According to PBEsol on r2SCAN+rVV10 geometries, perovskite BaSnO3 ((001) film at -1% biaxial strain, space group P4/mmm, pseudocubic axes a ≤ b) (remark: not checked against measurements; functionals give different space groups) has an avg. O Born effective charge (BEC, aa component) of -2.40 e, a bb component of the Born effective charge tensor averaged over O sites of -2.40 e and an avg. O Born effective charge (BEC, cc component) of -2.41 e.

According to PBEsol on r2SCAN+rVV10 geometries, the 4-formula-unit perovskite SrTiO3 cell containing 1 Y and 1 Ta in place of Ti atoms (lowest-energy config. found, stress = 0, SG P1, pseudocubic a ≤ b ≤ c) (remark: not checked against measurements) has an avg. O Born effective charge (BEC, aa component) of -2.86 e, a bb component of the Born effective charge tensor averaged over O sites of -2.73 e and an avg. O Born effective charge (BEC, cc component) of -2.74 e.

According to PBEsol on r2SCAN+rVV10 geometries, oxygen-deficient Mg-doped rutile TiO2 (1 Ti-site Mg and 1 O vacancy in 8 f.u.) (most stable configuration found, (110)-oriented film, -2% in-plane biaxial strain, Cm symmetry, axes of the ideal rutile cell, a ≤ b) (remark: not checked against measurements; for one orientation of the dopants) has an avg. O Born effective charge (BEC, aa component) of -2.67 e, a bb component of the Born effective charge tensor averaged over O sites of -2.67 e and an avg. O Born effective charge (BEC, cc component) of -3.10 e.

According to PBEsol on r2SCAN+rVV10 geometries, a periodic (100) heterostructure of rutile-structured TiO2 and HfO2 (layers 5 and 1 cation planes thick, unstressed P2 cell, in the ideal rutile frame) (remark: not checked against measurements; the rutile cell can't hold a distortion that may lower it) has an avg. O Born effective charge (BEC, aa component) of -3.07 e, a bb component of the Born effective charge tensor averaged over O sites of -3.09 e and an avg. O Born effective charge (BEC, cc component) of -3.63 e.

According to PBEsol on r2SCAN+rVV10 geometries, oxygen-deficient Mg-doped rutile TiO2 (1 Ti-site Mg and 1 O vacancy in 8 f.u.) (most stable configuration found, (110)-oriented film coherently strained on SnO2, P1 symmetry, ideal rutile axes with a ≤ b) (remark: not checked against measurements; for one orientation of the dopants) has an avg. O Born effective charge (BEC, aa component) of -2.56 e, a bb component of the Born effective charge tensor averaged over O sites of -2.57 e and an avg. O Born effective charge (BEC, cc component) of -2.70 e.

According to PBEsol on r2SCAN+rVV10 geometries, a (001) superlattice of rutile TiO2 and GeO2 (1 and 1 cation planes in turn, stress-free, space group Cmmm, the ideal rutile cell's axes a ≤ b) (remark: not checked against measurements) has an avg. O Born effective charge (BEC, aa component) of -2.50 e, a bb component of the Born effective charge tensor averaged over O sites of -2.50 e and an avg. O Born effective charge (BEC, cc component) of -3.00 e.

At the PBEsol on r2SCAN+rVV10 geometries level, the 8-formula-unit perovskite SrTiO3 cell containing 1 La and 1 Na in place of Sr atoms (lowest-energy config. found, stress = 0, SG C2, pseudocubic a ≤ b ≤ c) (remark: not checked against measurements) shows an avg. O Born effective charge (BEC, aa component) of -3.24 e, a bb component of the Born effective charge tensor averaged over O sites of -3.24 e and an avg. O Born effective charge (BEC, cc component) of -3.24 e.

According to PBEsol on r2SCAN+rVV10 geometries, a SrTiO3-based perovskite alloy with 1 La on the Sr sublattice and 1 Al on the Ti sublattice per 4 formula units (lowest arrangement found, (110) film clamped to the lattice of SrRuO3, space group P1, pseudocubic axes a ≤ b) (remark: not checked against measurements; for one orientation of the dopants; its symmetry isn't settled) has an avg. O Born effective charge (BEC, aa component) of -2.97 e, a bb component of the Born effective charge tensor averaged over O sites of -2.91 e and an avg. O Born effective charge (BEC, cc component) of -2.96 e.

According to PBEsol on r2SCAN+rVV10 geometries, anatase TiO2 with 1 Gd for Ti and 1 F for O in 8 formula units (lowest arrangement found, stress-free, space group Cm, the ideal anatase cell's axes a ≤ b) (remark: not checked against measurements) has an avg. O Born effective charge (BEC, aa component) of -2.81 e, a bb component of the Born effective charge tensor averaged over O sites of -3.23 e, an avg. O Born effective charge (BEC, cc component) of -2.81 e, an avg. F Born effective charge (BEC, aa component) of -3.55 e, a bb component of the Born effective charge tensor averaged over F sites of -0.88 e and an avg. F Born effective charge (BEC, cc component) of -0.88 e.

At the PBEsol on r2SCAN+rVV10 geometries level, a (110) superlattice of rutile TiO2 and SiO2 (1 and 3 cation planes in turn, stress-free, space group Pmm2, the ideal rutile cell's axes a ≤ b) (remark: not checked against measurements) shows an avg. O Born effective charge (BEC, aa component) of -2.15 e, a bb component of the Born effective charge tensor averaged over O sites of -2.15 e and an avg. O Born effective charge (BEC, cc component) of -2.39 e.

According to PBEsol on r2SCAN+rVV10 geometries, SrTiO3 (perovskite) ((110) film at -1% biaxial strain, space group Imm2, pseudocubic axes a ≤ b) (remark: not checked against measurements) has an avg. O Born effective charge (BEC, aa component) of -3.26 e, a bb component of the Born effective charge tensor averaged over O sites of -3.26 e and an avg. O Born effective charge (BEC, cc component) of -3.28 e.

At the PBEsol on r2SCAN+rVV10 geometries level, the 4-formula-unit perovskite SrTiO3 cell containing 1 Ga and 1 Ta in place of Ti atoms (lowest-energy config. found, stress = 0, SG P4, pseudocubic a ≤ b ≤ c) (remark: not checked against measurements) shows an avg. O Born effective charge (BEC, aa component) of -2.91 e, a bb component of the Born effective charge tensor averaged over O sites of -2.91 e and an avg. O Born effective charge (BEC, cc component) of -2.90 e.

According to PBEsol on r2SCAN+rVV10 geometries, oxygen-deficient La-doped rutile TiO2 (2 Ti-site La and 1 O vacancy in 8 f.u.) (most stable configuration found, (110)-oriented film coherently strained on SnO2, P1 symmetry, ideal rutile axes with a ≤ b) (remark: not checked against measurements; the rutile cell is probably only metastable; the rutile cell is partly reconstructed; for one orientation of the dopants) has an avg. O Born effective charge (BEC, aa component) of -2.42 e, a bb component of the Born effective charge tensor averaged over O sites of -2.49 e and an avg. O Born effective charge (BEC, cc component) of -2.72 e.

At the PBEsol on r2SCAN+rVV10 geometries level, anatase TiO2 with 1 Be for Ti and 2 interstitial H in 8 formula units (lowest arrangement found, stress-free, space group P1, the ideal anatase cell's axes a ≤ b) (remark: not checked against measurements) shows an avg. O Born effective charge (BEC, aa component) of -3.01 e, a bb component of the Born effective charge tensor averaged over O sites of -2.74 e, an avg. O Born effective charge (BEC, cc component) of -2.53 e, an avg. H Born effective charge (BEC, aa component) of 0.79 e, a bb component of the Born effective charge tensor averaged over H sites of 0.51 e and an avg. H Born effective charge (BEC, cc component) of 0.47 e.

At the PBEsol on r2SCAN+rVV10 geometries level, oxygen-deficient Sc-doped rutile TiO2 (2 Ti-site Sc and 1 O vacancy in 8 f.u.) (min-energy config. found, (110) film, -2% biaxial strain, SG Imm2, ideal rutile axes, a ≤ b) (remark: not checked against measurements; for one orientation of the dopants) shows an avg. O Born effective charge (BEC, aa component) of -2.64 e, a bb component of the Born effective charge tensor averaged over O sites of -2.64 e and an avg. O Born effective charge (BEC, cc component) of -3.06 e.

At the PBEsol on r2SCAN+rVV10 geometries level, Ga-doped anatase TiO2 (3 Ga substituting for Ti and 1 interstitial Ga per 16 formula units) (most favorable arrangement found, P1 symmetry, no external stress, a ≤ b in the ideal anatase frame) (remark: not checked against measurements) shows an avg. O Born effective charge (BEC, aa component) of -2.92 e, a bb component of the Born effective charge tensor averaged over O sites of -2.91 e and an avg. O Born effective charge (BEC, cc component) of -2.64 e.